Simulation summary

At the transition-state theory on PBEsol with r2SCAN+rVV10's prefactor level, the isolated Cu adatom on Au(111) at an A step (square microfacet) (remark: the same calculation in r2SCAN+rVV10 missed its lab check on barriers) shows a k<sub>edge</sub> per path for hopping along the step foot (T = 25 °C) of 150 s⁻¹, a k<sub>edge</sub> per path for hopping along the step foot (T = 100 °C) of 19000 s⁻¹, a k<sub>edge</sub> per path for hopping along the step foot (T = 250 °C) of 4.9e+06 s⁻¹ and a k<sub>edge</sub> per path for hopping along the step foot (T = 400 °C) of 1.1e+08 s⁻¹. According to transition-state theory on PBEsol with r2SCAN+rVV10's prefactor, Pt/Ir(111) (single adatom, B step, triangular microfacet) (remark: the same calculation in r2SCAN+rVV10 missed its lab check on barriers) has a k<sub>edge</sub> per path for hopping along the step foot (T = 25 °C) of 0.00015 s⁻¹, a k<sub>edge</sub> per path for hopping along the step foot (T = 100 °C) of 0.25 s⁻¹, a k<sub>edge</sub> per path for hopping along the step foot (T = 250 °C) of 1100 s⁻¹ and a k<sub>edge</sub> per path for hopping along the step foot (T = 400 °C) of 120000 s⁻¹.